Computed values

triclinic C24H20N4O4 (space group P-1); r2SCAN+rVV10; hole mass (at 13° from c) 0.92 m_e; hole mass (at 14° from the normal to the ac plane) 8.2 m_e; hole mass (at 10° from the normal to the bc plane) 36 m_e
triclinic C11H11NO4 (space group P-1); r2SCAN+rVV10; hole mass (along a) 2.8 m_e; hole mass (at 3° from the normal to the ab plane) 46 m_e